r2SCAN predicts that CaRh₂In (space group P4/mmm) has a real permittivity ε′ at 633 nm of -6.2 and an imaginary part of the dielectric constant at a wavelength of 633 nm of 16.